{"formula": "ordered Mg0.5Cd0.5Te", "sg": "P-4m2", "case": "ion: Mg, by: vacancy, directions: 1", "xc": "a learned potential (on structures that it relaxed and DFT didn't)", "diffusion barrier of magnesium vacancies along the easiest route, computed with a machine-learning force field (MLFF) [eV]": 1.00}